Simulation summary

At the DFT-r2SCAN level, the (110) surface of Zr2Co2Sn (Cmmm) (3.7 Å film) shows a specific surface energy of 1.88 J m⁻².

At the DFT-r2SCAN level, nickel on the iridium site (NiIr) in tetragonal IrPtSn₄ (P4/mmm) (1 in 4) shows a unit cell dimension a of 4.517 angstrom, a unit-cell parameter c of 6.416 angstrom, a ⟨d⟩ from the doped site to its 8 NNs of 2.729 angstrom and a relative variation of the volume per atom of -0.693 %.

At the DFT-PBEsol level, a neutral nickel-site vacancy (VNi) in tetragonal Mo₂CoNi (I4/mmm) (32-atom cell) shows an average DOS within approximately ±0.4 eV of the Fermi level of 0.924 states/eV per atom, a spin polarization P close to the Fermi level of 2.08 %, a net spin magnetization integrated over the cell of 2.22 μ_B and a largest on-site spin moment of 0.501 μ_B.

According to PBEsol+SOC, the (0001) face of trigonal MnPt₂Ni₉ (P3̄m1) (6.2 Å film) has a specific surface energy of 1.98 J m⁻².

At the r2SCAN+SOC level, a neutral iridium-site vacancy (VIr) (site 1 of 3) in orthorhombic Ta₃Ir₅ (Cmmm) (32-atom cell) shows an average DOS within approximately ±0.4 eV of the Fermi level of 0.608 states/eV per atom.

According to DFT-r2SCAN, hexagonal ScFe₆Sn₆ (P6/mmm) has an average DOS within approximately ±0.4 eV of the Fermi level of 0.470 states/eV per atom, a spin polarization P close to the Fermi level of -17.86 % and a largest on-site spin moment of 2.680 μ_B.

At the BLYP level, the (0001) face of rhombohedral Pd₆Ga₈Al (R3̄) (10.3 Å film) (remark: doubtful) shows an average DOS within approximately ±0.2 eV of the Fermi level of 0.440 states/eV per atom.

At the rVV10 level, a neutral selenium-site vacancy (VSe) (site 7 of 10) in trigonal Zr₂TiSn₂Se₁₀ (P3m1) (45-atom cell, from the pure elements) shows a defect formation energy of 0.90 eV.

At the DFT-PBEsol level, Ti substituting for Zr in Hf3Zr2C2N3 (C2/m) (1 in 6) shows an average DOS within approximately ±0.4 eV of the Fermi level of 0.234 states/eV per atom.

According to GFN1-xTB (tight binding), orthorhombic In₅ScN₆ (Pmm2) has an average volume per atom of 14.6 Å^3/atom.

According to BEEF-vdW, the (100) surface of BaMg2Sn2 (P4/nmm) (7.3 Å film) (remark: doubtful: it includes the strain energy of another functional's geometry) has a specific surface energy of 0.69 J m⁻².

According to r2SCAN+D4, orthorhombic La₂OS₂ (Cmc2₁) (remark: doubtful: it includes the strain energy of another functional's geometry) has a formation energy from the elements of -3.07 eV per atom.

According to DFT-PBEsol, a neutral carbon interstitial defect (Cᵢ) in orthorhombic Ti₃Pd₅ (Ibam) (32-atom cell) (remark: doubtful: it relaxed to a cell whose proportions differ from the given one's by over 8%) has an average DOS within approximately ±0.4 eV of the Fermi level of 0.742 states/eV per atom.

According to WC, the (100) face of orthorhombic BeCdSe₂ (Pmn2₁) (11.7 Å film) has an IP of 5.85 eV.

At the rVV10 level, a nanosheet of rhombohedral MgGa₂Te₄ (R3̄m) (2 layers) shows a cleaving energy of 0.33 J m⁻².

At the r2SCAN+SOC level, the (112̄0) face of rhombohedral Zr₂AlC (R3̄m) (9.9 Å film) (remark: doubtful: it includes the strain energy of another functional's geometry) shows a specific surface energy of 2.22 J m⁻².

At the DFT-r2SCAN level, trigonal LaAuAsH (P3m1) shows an electron effective mass of 0.64 m_0.

At the DFT-HSE06 level, a neutral Sb vacancy in B4P2AsSb (R3m) (72-atom cell) shows a calculated widest band gap in the vicinity of the Fermi level of 0.451 eV, a calculated gap between the highest occupied and lowest unoccupied levels of 0.451 eV, a net spin magnetization integrated over the cell of 1 μ_B and a largest on-site spin moment of 0.372 μ_B.

According to r2SCAN+D3(BJ), orthorhombic Ag₂SnSTe₂ (Cmc2₁) (remark: doubtful: it includes the strain energy of another functional's geometry) has a formation energy from the elements of -0.18 eV per atom.

According to MACE-MPA-0 (machine-learned potential), monoclinic MnRuBiP₃ (Pm) has a speed of sound (shear waves, polycrystal) of 2.527 km/s and a θ_D from elastic constants of 328.6 K.

According to DFT-HSE06, rhombohedral Rb₄BeP₂ (R3̄m) has a formation energy from the elements of -0.39 eV per atom.

At the PBEsol+DMFT level, a neutral arsenic-site vacancy (VAs) in monoclinic H₂MnAsO₅ (C2/c) (36-atom cell) (remark: not the ground state) shows a maximum long-time d-shell magnetic moment in the paramagnetic phase of 3.359 μ_B and a maximum short-time (τ = 0) d-shell moment of 3.539 μ_B.

At the r2SCAN-L level, a neutral fluorine interstitial defect (Fᵢ) in monoclinic ordered GaAs₀.₆Sb₀.₄ (Cm) (30-atom cell, from the pure elements) (remark: doubtful: it includes the strain energy of another functional's geometry) shows a defect formation energy of -2.02 eV.

According to DFT-HSE06, trigonal BaMg₂P₂O₈ (P3̄) has a calculated band-gap energy of 6.68 eV.

According to r2SCAN+D4, a neutral hydrogen interstitial defect (Hᵢ) in triclinic Cd₆HgTe₇ (P1) (28-atom cell) has a calculated widest band gap in the vicinity of the Fermi level of 0.821 eV and a calculated gap between the highest occupied and lowest unoccupied levels of 0.000 eV.

At the DFT-PBEsol level, orthorhombic Ca₃Pt₃NiPd₂Ge₆ (F222) shows an average volume per atom of 18.1 Å^3/atom.

According to SCAN+rVV10, sulfur on the oxygen site (SO) (next to 2 Ca and 2 Sn) in orthorhombic Ca₃Sn₂O₇ (Cmc2₁) (1 in 14) has a calculated widest band gap in the vicinity of the Fermi level of 2.642 eV and a calculated gap between the highest occupied and lowest unoccupied levels of 2.642 eV.

According to DFT-r2SCAN, tetragonal Li₂RaSiS₄ (I4̄2m) has a unit cell dimension a of 6.649 angstrom and a unit-cell parameter c of 8.285 angstrom.

According to DFT-HSE06, a neutral N vacancy (next to 1 Mo, 4 Ti and 1 Zr) in Zr2Ti4MoN7 (P-1) (42-atom cell) (remark: doubtful: the cells may differ in a second way, such as a distortion that only some of them made, so their differences needn't come from the stated change) has an average DOS within approximately ±0.4 eV of the Fermi level of 0.293 states/eV per atom.

At the DFT-r2SCAN level, carbon on the nitrogen site (CN) (3-fold site) in orthorhombic Hf₃N₂O₃ (Cmc2₁) (1 in 8) shows a unit cell dimension a of 3.932 angstrom, a lattice parameter b of 10.68 angstrom, a unit-cell parameter c of 10.77 angstrom, a ⟨d⟩ from the doped site to its 3 NNs of 2.146 angstrom and a relative variation of the volume per atom of 0.924 %.

At the DFT (LDA) level, tantalum on the indium site (TaIn) in InP (1 in 16) (remark: doubtful: it includes the strain energy of another functional's geometry) shows a substitutional energy of 1.72 eV.

According to HSE06+D3(BJ), bismuth on the selenium site (BiSe) in monoclinic ZrSe₂ (C2/m) (1 in 24) has a calculated widest band gap in the vicinity of the Fermi level of 0.218 eV and a calculated gap between the highest occupied and lowest unoccupied levels of 0.000 eV. Experiment gives undoped ZrSe2 (P-3m1) a band gap of 1.2 eV.